Computed values

bare TiN(100), reaction Ru(tmm)(CO)3 → Ru(tmm)(CO)2* + CO* (Ru(tmm)(CO)3 = tricarbonyl(trimethylenemethane)ruthenium) at a full inhibitor layer of butanal (bound by butanal → C4H7O* + ½ H2; 5.6 per nm²), less one molecule per cell,, 1.78 nm² cell by r²SCAN+rVV10 -> Bader charge of the reacting Ti atom at the transition state 1.85 e, Bader charge of the reacting Ru atom at the transition state 0.77 e, Bader charge of the reacting C atom at the transition state 0.73 e